Computed values

1. Ni3Ag2Bi [No. 187], on the lattice of Ni3In2Bi: HISS lowest optical phonon at the zone centre (negative if imaginary) 18.87 cm⁻¹
2. VNb2 [No. 139]: HSE06 density of states within about 0.2 eV of the Fermi level 1.255 states/eV per atom, mean Fermi velocity 4.631 10⁵ m/s, elastic constant C11 267.0 GPa, elastic constant C12 135.8 GPa, elastic constant C13 149.0 GPa, elastic constant C33 247.4 GPa
3. Y2GeSi2 [No. 71]: PET-MAD-S 1.6 (machine-learned potential) bulk modulus 75 GPa
4. CdNSe3 [No. 148]: mBEEF density of states within about 0.2 eV of the Fermi level 0.177 states/eV per atom
5. CsLaTi2O6 [C2/m]: HSE06 energy of formation -3.08 eV per atom
6. magnesium peroxide [No. 205], -0.5% biaxial strain in the (001) plane: optB88-vdW energy relative to the unstrained cell 0.414 meV/atom, mean in-plane stress, positive in tension -1.368 GPa
7. Bi4S3 [No. 166], on the lattice of Bi4Se3: rVV10 (remark: without LO-TO splitting) top optical phonon 216 cm⁻¹
8. CaY2O4 [No. 63]: HSE06 computed band gap 4.72 eV